Computed values

rMS-RPBEl gives Hf(Sr) (11-fold site) in Sr6PtBi2 (P-62m, no. 189) (1/18 substitution) (remark: doubtful: it includes the strain energy of another functional's geometry) a substitution energy of 2.26 eV.
r2SCAN+rVV10 gives Ni(Co) (next to 9 Co and 3 Rh) in RhCo2Ag (P3m1, no. 156) (1/18 substitution) (remark: doubtful: it includes the strain energy of another functional's geometry) a substitution energy of 0.01 eV.
r2SCAN+rVV10 gives Mn(Sb) in Y8Sb3Te4S (R-3m, no. 166) (1/6 substitution) (remark: doubtful) a substitution energy of 4.55 eV.
r2SCAN+SOC gives Br(Cl) in Cs2NbClI5 (I4mm, no. 107) (1/4 substitution) (remark: doubtful: it includes the strain energy of another functional's geometry) a substitution energy of 0.37 eV.
DFT-HSE06 predicts that Ni(Zn) in LaZnC (C2/m, no. 12) (1/8 substitution) (remark: doubtful: it includes the strain energy of another functional's geometry) has a substitution energy of 0.36 eV.
MACE-MPA-0 (machine-learned potential) gives Zn(Ni) in MnNiN2 (I-42d, no. 122) (1/8 substitution) a substitution energy of 0.13 eV.
DFT-r2SCAN predicts that Pd(Cu) (next to 3 Ga and 6 La) in LaCuGa (P31m, no. 157) (1/18 substitution) has a substitution energy of -1.41 eV.
DFT-PBEsol gives Nb(Ag) in metallic silver (1/27 substitution) (remark: doubtful) a substitution energy of 1.98 eV.